First-principles data

GaCuTeI (P3m1, trigonal) was studied in r²SCAN+rVV10, where its enthalpy of formation equals -0.29 eV per atom.
AlBe2U6 (P6/mmm, hexagonal) was studied in r²SCAN, where its enthalpy of formation equals -0.04 eV per atom.
Within PBE, YPdPb (P-62m) is found to have an enthalpy of formation of -0.73 eV per atom.
Within r²SCAN+rVV10, LaSbOTe2 (R-3m, rhombohedral) is found to have an enthalpy of formation of -1.65 eV per atom.